Q: What does HSE06 ΔSCF give for a C atom (bonded to 3 Si at 1.79 to 1.80 Å; 1.7 Å from the defect's centre; 0.4 Å into the 4H-SiC from the interface) at interstitial H (charge -1; 1.2 Å into the amorphous SiO2 from the interface) in a stack of 4H-SiC(1-100)/SiO2 interface structure (remark: atoms' shifts narrowly missed their lab check; one small model of the interface; its carriers may lie in a trap of the stack's own; the H stays a proton, with its electrons on the stack's own atoms)?
A: The ΔE_B(C 1s) relative to the mean E_B inside the 4H-SiC without the defect is -2.10 eV.

Task: estimate the ωB97M-V/C-PCM//B3LYP-D4 with no outer waters and a literature proton hydration energy result for the protolytic equilibrium [CeF4(H2O)4] ⇌ H⁺ + [CeF4(OH)(H2O)2]⁻ + H2O in aqueous medium (remark: the same calculation in ωB97M-V/SMD missed its lab check).
Answer: pKa (25 °C) 5.3

Q: What does transition-state theory on RPBE give for a single Mo adatom at a B step (with a triangular microfacet) of fcc Co(111) (remark: the same calculation in r2SCAN+rVV10 missed its lab check on barriers; the adatom is metastable, as it's lower once it enters or rearranges the surface; functionals disagree on its spin; only a scale, as the barrier is under 3 kT)?
A: The periphery-diffusion hopping rate per path along the foot of the step at 25 °C is 1.8e+11 s⁻¹, the periphery-diffusion hopping rate per path along the foot of the step at 100 °C is 2.6e+11 s⁻¹, the periphery-diffusion hopping rate per path along the foot of the step at 250 °C is 4e+11 s⁻¹ and the periphery-diffusion hopping rate per path along the foot of the step at 400 °C is 5e+11 s⁻¹.

Task: estimate the HSE06 on r2SCAN geometries result for an O atom (bonded to 2 Ga and 1 Zn; 2.89 Å from the defect) at interstitial H (charge -1; as a hydroxyl; nearest metals Ga at 2.5 Å, In at 2.7 Å, In at 2.9 Å, In at 2.9 Å and In at 3.0 Å) in amorphous In-Ga-Zn-O (In:Ga:Zn = 3:2:1) (remark: such values missed their lab check; a learned potential made the glass; it may ionize in a larger cell; metals trap two of the electrons, and in HSE06 such forms are almost never as stable as charge +1; includes a lasting rearrangement of the glass).
Answer: ¹⁷O quadrupolar coupling constant C_Q 5.82 MHz

Q: What does rev-vdW-DF2 give for the band of the Pt-C stretch of CH3 bonded to two Mo and Pt (mixed with the Pt-C stretch of CH3 bonded to Pt; one mode per cell) at the reacting site after the step Pt(MeCp)Me3 → Pt(MeCp)Me2* + Me* on bare Mo(110) (1.1 nm² cell) (remark: not checked against measurements; other bonds also changed, which the equation doesn't show; the product may have lower forms)?
A: The I_IR per cell (E ⊥ surface) is 0.9 km/mol.

Q: What does PBE0-D3(BJ)/SMD//B3LYP-D4 give for the aqueous cleavage of the Ge-O bond of Ge(OH)3-OSiH3 (a cluster model of SiGe's oxide) by acid hydrolysis with H3O⁺ (2 further explicit waters, etchant at 1 mol/L, associative path) (remark: this method missed its lab check; the change with temperature is unreliable; probably too high, as the hydronium must stay beside the bond)?
A: The per-bond log10 TST rate (rate in s⁻¹) for 1 M etchant at T = 80 °C is 2.6 and the per-bond log10 TST rate (rate in s⁻¹) for 1 M etchant at T = 160 °C is 2.7.

Task: estimate the PW6B95-D3(BJ)//ωB97X-D3(BJ) result for the gas-phase ligand-exchange reaction MoO2Br2 + Ga(CH3)3 → MoO2(CH3)Br + Ga(CH3)2Br (remark: not checked against measurements).
Answer: heat of reaction ΔH at 298 K -33.2 kJ/mol

Q: What does r2SCAN ΔSCF on r2SCAN+rVV10 geometries give for a C atom (bonded to 3 H and N; one of 4 alike) of intact adsorbed W(NtBu)2(NMe2)2 on bare Ir(111) (coverage 0.63 per nm²) (remark: not checked against measurements)?
A: The core-level C 1s binding-energy shift (relative to C bonded to 3 H and N in gaseous W(NtBu)2(NMe2)2, after adding the adsorbate-free surface's work function) is -0.43 eV, the initial-state part of the C 1s shift (relative to C bonded to 3 H and N in gaseous W(NtBu)2(NMe2)2, after adding the adsorbate-free surface's work function) is 1.59 eV and the final-state (screening) part of the C 1s shift (relative to C bonded to 3 H and N in gaseous W(NtBu)2(NMe2)2, after adding the adsorbate-free surface's work function) is -2.02 eV.

Q: What does DFT (r2SCAN) give for an O atom (bonded to 2 In and 1 Ga; 3.14 Å from the defect) at an O vacancy (charge +2; the missing O was bonded to 3 In; nearest metals In at 2.2 Å, In at 2.3 Å, In at 2.5 Å, In at 3.4 Å and In at 3.4 Å) in a-In-Ga-O (cation ratio In:Ga = 2:1) (remark: not checked against measurements; a learned potential made the glass; without the cell's charged background, about 0.2 eV higher per unit of positive charge; with the core hole its sign may differ)?
A: The initial-state oxygen 1s core-electron binding energy minus its mean value in the film without defects is -0.17 eV and the defect-induced initial-state shift in the O 1s binding energy of the same atom is 0.54 eV.

Q: What does PBEsol ΔSCF on r2SCAN geometries give for Ta substituting for Zr next to La substituting for Zr (Ta_Zr–La_Zr) in m-zirconia (charge 0, atom: O with 1 Ta at 1.94 Å, 1 Zr at 2.12 Å and 1 La at 2.45 Å, 1.9 Å from the defect) (remark: such values missed their lab check)?
A: The O 1s binding energy shift with respect to the corresponding site in the pristine bulk is 0.09 eV and the O 1s XPS chemical shift vs. the mean of all oxygen sites in the defect-free crystal is -0.13 eV.

Task: estimate the DFT (r2SCAN) result for Mn substituting for In (Mn_In) in bixbyite indium oxide (indium site having 6 oxygen neighbours, mean distance 2.19 Å, excess of spin-up over spin-down worth 3 μB at charge +1 and 4 μB at charge 0, charge +1 relaxed to a metastable form) (remark: the host also self-traps holes; such energies were too low in their lab check).
Answer: vertical optical emission energy, defect to valence band, charge 0 before capture 0.33 eV

Q: What does DFT (PBEsol) give for W substituting for Ni at the coincidence interface of NiAl(110) with Ru(0001) (one solute atom per 0.93 nm², matched at 8:15 surface cells, rotated by 30°, Ru strained by -0.2% and -2.2%) (remark: the same calculation in r2SCAN missed its lab check; an idealized interface, with no sites tried inside the Ru; the conductor would break within itself first)?
A: The solute-induced change in the work of separation per solute atom in the Rice-Wang model, solute on the Ru side after fracture (negative = embrittling) is 1.20 eV.

Q: What does hybrid DFT (HSE06) give for O vacancy near the amorphous Hf0.5Zr0.5O2/amorphous SiO2 interface (1.2 Å into the amorphous Hf0.5Zr0.5O2 from interface 1, total charge 0, reaction: the O vacancy + H2 → 2 H on its cations) (remark: one path at one site in one model; may include a change elsewhere in the stack; not checked against measurements)?
A: The apparent activation energy relative to the separated neutral site and gas-phase H2 is 0.74 eV and the E_FS − E(site⁰) − E(H2, gas) is -1.23 eV.

Q: What does hybrid DFT (HSE06) give for the H interstitial next to vanadium substituting for Si in 4H-silicon carbide (ground-state configuration in each charge state) (remark: not checked against measurements)?
A: The lowest principal value of the force dipole tensor at defect charge q = +1, Fermi level at the top of the valence band (positive when it dilates the crystal) is 4.0 eV, the elastic dipole tensor, middle principal component, q = +1, E_F at VBM, positive if the defect expands the lattice is 13.2 eV and the largest principal value of the elastic dipole tensor in charge state +1 with the Fermi level at the VBM (positive for lattice expansion) is 13.9 eV.

Q: What does RPBE//rev-vdW-DF2 give for the reaction SiH4* → SiH3* + H* on Si-terminated CoSi2(111) precovered with 0.7 iPr-dad per nm² (1.49 nm² cell, iPr-dad: 1,4-diisopropyl-1,4-diazabutadiene) (remark: not checked against measurements)?
A: The reaction energy with each species adsorbed separately is -0.82 eV.

Q: What does transition-state theory on HSE06-D3(BJ)//r2SCAN+rVV10 give for the reaction O-H* + TiCp(NMe2)3 → O-Ti(C5H5)(NMe2)2* + HNMe2 (first ligand exchange) on hydroxylated α-Al2O3(0001), with 15.3 bridging OH per nm² (1.37 nm² cell) (remark: r2SCAN+rVV10 missed its lab check on barriers; a lower path may exist)?
A: The base-10 logarithm of the forward reaction rate constant (s⁻¹) from the adsorbed complex at 100 °C is -7.1, the base-10 logarithm of the forward reaction rate constant (s⁻¹) from the adsorbed complex at 200 °C is -2.9, the base-10 logarithm of the forward reaction rate constant (s⁻¹) from the adsorbed complex at 300 °C is -0.2 and the base-10 logarithm of the forward reaction rate constant (s⁻¹) from the adsorbed complex at 400 °C is 1.7.

Q: What does optB86b-vdW on r2SCAN geometries give for Bi substituting for Mo (Bi_Mo) in cubic Mo3Al [Pm-3n] (chemical-potential range limited by precipitation of the pure elements or by vacancies forming spontaneously, without other compounds as competing phases) (remark: not checked against measurements)?
A: The heat of solution of bulk bismuth at the Mo-rich limit is 3.99 eV and the heat of solution of bulk bismuth at the Al-rich limit is 3.68 eV.

Task: estimate the rev-vdW-DF2 result for the band of the Si-O stretch of O bonded to Ge and Si (mixed with the bend of OH bonded to Ge; Ge-O stretch of O bonded to Ge and Si; 2 modes per cell) at the reacting site before the step Ge-O-H* + Hf(NMe2)4 → Ge-O-Hf(NMe2)3* + HNMe2 (earlier: GeCl4 binds at O-H and loses Cl as HCl, then H2O replaces the grafted group's Cl with OH, releasing HCl (three times)) on α-cristobalite SiO2(101) with 4.9 single silanols per nm² (1.6 nm² cell) (remark: not checked against measurements).
Answer: I_IR per cell (E ⊥ surface) 330 km/mol

Q: What does hybrid DFT (HSE06) give for Sn substituting for Hf next to C substituting for O (Sn_Hf–C_O) in monoclinic hafnium oxide [P2_1/c] (charge -1, spin 1/2, on the O site with 4 Hf at a mean 2.20 Å, about C1 symmetry, nucleus: O with 3 Hf at 2.08 to 2.26 Å and 1 Sn at 2.34 Å, 2.71 Å from the atom with the most spin) (remark: this charge is never the stable one)?
A: The ¹⁷O principal hyperfine coupling constant (smallest in magnitude) is -9.73 MHz, the intermediate-magnitude principal value of the ¹⁷O hyperfine tensor is -10.2 MHz, the principal component of A(¹⁷O) with the largest absolute value is -22.2 MHz and the core spin-polarisation contribution to A_iso(¹⁷O) is 2.86 MHz.

Task: estimate the hybrid DFT (HSE06) result for an O vacancy with added N near the interface of amorphous SiO2 on amorphous InGaZnO4 (5.6 Å into the amorphous SiO2 from interface 1) (remark: one site in one model).
Answer: net spin magnetic moment in charge state +1 0.00 μ_B, nearest-neighbor distance of the N atom, to O, charge state +1 1.550 Å and IAO charge on the nitrogen atom (q = +1) -0.65 e

Q: What does hybrid DFT (HSE06) give for the F interstitial (F_i) in stibnite antimony trisulfide [Pnma] (remark: a lower state may be missing; this method missed its lab check)?
A: The trap level E_t − E_v (-1/+1) is 0.66 eV and the trap depth E_c − E_t (-1/+1) is 1.17 eV.

Q: What does r2SCAN+rVV10 on r2SCAN geometries give for the recoil ejection of N from the surface of initially bare Cu(110), then modified (added N: 1.4 per nm²) (kick along the outward normal to the N atom, which has 5 N-Cu bonds to the surface and is outermost, 0.72 nm² cell at 0 K) (remark: the same calculation in r2SCAN missed its lab check on differences between elements' cohesive energies)?
A: The unrelaxed removal energy of neutral N (all atoms fixed) is 4.67 eV.

Q: What does ωB97M-V/SMD//B3LYP-D4 give for the Si–O bond-breaking reaction of the OH⁻ anion with the gallium silicate cluster SiF3-OGa(OH)2(H2O) in water (3 additional explicit water molecules, 1 M etchant, associative mechanism) (remark: this method missed its lab check; includes the metal's uptake of water; the metal may hold too few waters; forms with a further bridge, which can be much lower, were left out)?
A: The Gibbs free energy of the reactant complex relative to the separated reactants at 25 °C is -67.4 kJ/mol, the ΔG of TS1 for Si-O bond formation at 25 °C with respect to the separate reactants is -53.6 kJ/mol, the ΔG of the first intermediate (adduct) vs. separated reactants at 25 °C is -56.9 kJ/mol, the Gibbs free energy change from the isolated reactants to the second transition state (hydrogen transfer) at 25 °C is -53.4 kJ/mol, the free energy of intermediate 2 (an adduct) with respect to the isolated reactants at 25 °C is -72.1 kJ/mol and the Gibbs free energy of TS3 (H transfer) relative to the separated reactants at 25 °C is -66.4 kJ/mol.

Q: What does transition-state theory with Eckart tunneling on CCSD(T)//ωB97X-D3(BJ) give for the gas-phase reaction MoF5 + CH3OH → Mo(CH3O)F4 + HF (remark: the same calculation in ωB97M-V missed its lab check on rates; overstated, as the saddle lies below the reactants; its basis overbinds saddles with such heavy atoms, so the barrier is probably too low)?
A: The log₁₀ of the rate coefficient in cm³ molecule⁻¹ s⁻¹ at 100 °C in the high-pressure limit is -11.2, the log₁₀ of the rate coefficient in cm³ molecule⁻¹ s⁻¹ at 200 °C in the high-pressure limit is -11.9, the log₁₀ of the rate coefficient in cm³ molecule⁻¹ s⁻¹ at 300 °C in the high-pressure limit is -12.3 and the log₁₀ of the rate coefficient in cm³ molecule⁻¹ s⁻¹ at 400 °C in the high-pressure limit is -12.6.